{"compound": "Nb5Ir4Pd", "space_group": "P4/mmm, no. 123", "system": "(101) surface, 5.6 Å thick", "method": "DFT-PBEsol", "density of states within about 0.2 eV of the Fermi level [states/eV per atom]": 1.215}
{"compound": "HfTaNb", "space_group": "P3m1", "system": "(11-20) surface, 11.7 Å film", "method": "BEEF-vdW", "density of states within about 0.2 eV of the Fermi level [states/eV per atom]": 1.426}
{"compound": "Pd4Ag3", "system": "(101) film, about 8 Å thick ({771} on the underlying cubic axes), with Mg for the outermost Ag", "method": "DFT-PBEsol", "density of states within about 0.2 eV of the Fermi level [states/eV per atom]": 0.848}
{"compound": "Sc2RuAl3", "space_group": "P63/mmc, no. 194", "system": "(10-10) surface, 9.1 Å thick", "method": "r2SCAN+SOC", "density of states within about 0.2 eV of the Fermi level [states/eV per atom]": 0.725}
{"compound": "RhCo4Ga5", "space_group": "P4/mmm", "system": "(110) surface, 4.1 Å film", "method": "HISS", "density of states within about 0.2 eV of the Fermi level [states/eV per atom]": 0.167, "spin polarisation near the Fermi level [%]": 19.21, "largest spin moment on one atom [μB]": 1.922}
{"compound": "TiV2Ru", "space_group": "F-43m, no. 216", "method": "vdW-DF-cx", "density of states within about 0.2 eV of the Fermi level [states/eV per atom]": 1.163, "mean Fermi velocity [10⁵ m/s]": 3.746}
{"compound": "HfCrS2Te2", "space_group": "P2/m, no. 10", "system": "free-standing 2D crystal, number of layers: 1", "method": "rev-vdW-DF2", "density of states within about 0.2 eV of the Fermi level [states/eV per atom]": 0.391, "spin polarisation near the Fermi level [%]": 55.41, "largest spin moment on one atom [μB]": 2.585}
{"compound": "CaTaIr", "space_group": "P4/nmm, no. 129", "system": "(101) surface, 3.7 Å thick", "method": "DFT-PBEsol", "density of states within about 0.2 eV of the Fermi level [states/eV per atom]": 1.361}
{"compound": "InVSe2", "space_group": "P-6m2", "system": "(11-20) surface, 8.2 Å film", "method": "DFT-HSE06", "density of states within about 0.2 eV of the Fermi level [states/eV per atom]": 0.344}
{"compound": "YPt2Cu2", "space_group": "I4/mmm", "method": "DFT-r2SCAN", "density of states within about 0.2 eV of the Fermi level [states/eV per atom]": 0.314}
{"compound": "Mo2ReSe6", "space_group": "Cm", "system": "sheet, 2 layers", "method": "DFT (LDA)", "density of states within about 0.2 eV of the Fermi level [states/eV per atom]": 0.492}
{"compound": "MnNbO4", "space_group": "I-4m2, no. 119", "system": "(100) surface, 7.8 Å thick", "method": "AM05", "density of states within about 0.2 eV of the Fermi level [states/eV per atom]": 0.201, "spin polarisation near the Fermi level [%]": 99.92, "largest spin moment on one atom [μB]": 3.660}